First-principles data

In experiments on TiMgO3 (geikielite, R-3), the band gap is 3.7 eV. When LiNbO3-type TiMgO$_3$ in #161 is calculated with SG4, the calculated bandgap energy is 3.44 eV.